{"formula": "tetragonal Cu2NiO3", "sg": "P4_2/mmc, no. 131", "case": "[110] axis strained uniaxially by -1.2%", "xc": "GGA-PBE", "mean strain normal to the load axis [%]": 0.505}
{"formula": "rhombohedral CaLu2ZrCu4", "sg": "R-3m, no. 166", "case": "[0001] axis strained uniaxially by +0.75%", "xc": "GGA-PBE", "mean strain normal to the load axis [%]": -0.182}
{"formula": "V2Se8I", "sg": "I422", "case": "-1.5% uniaxial strain along [110]", "xc": "GGA-PBE", "mean strain normal to the load axis [%]": 0.341}
{"formula": "hexagonal NaSnN", "sg": "P6_3mc, no. 186", "case": "[0001] axis strained uniaxially by -2%", "xc": "GGA-PBEsol", "mean strain normal to the load axis [%]": 0.184}
{"formula": "SbTaS2Se2", "sg": "P-6m2", "case": "+0.5% uniaxial strain along [11-20]", "xc": "PBE+D3(BJ)", "mean strain normal to the load axis [%]": -0.125}
{"formula": "tetragonal La2PbS4", "sg": "I-42d, no. 122", "case": "[110] axis strained uniaxially by +3%", "xc": "GGA-PBE", "mean strain normal to the load axis [%]": -1.016}
{"formula": "H2CdO2", "sg": "P-3m1", "case": "-0.5% uniaxial strain along [0001]", "xc": "PBE+D3(BJ)", "mean strain normal to the load axis [%]": 0.072}
{"formula": "rhombohedral ScLaBiFeO6", "sg": "R3, no. 146", "case": "[0001] axis strained uniaxially by +1.5%", "xc": "r²SCAN", "remark": "not the ground state", "mean strain normal to the load axis [%]": -0.253}